DFT results

La$_{3}$LuW$_{6}$O$_{24}$ [P1] by DFT-PBEsol -> electron band mass 2.26 m₀
AgTaSeS$_{2}$ [Cmcm] by DFT-r2SCAN (remark: doubtful: the gap is so narrow that the bands may be inverted) -> electron band mass 0.42 m₀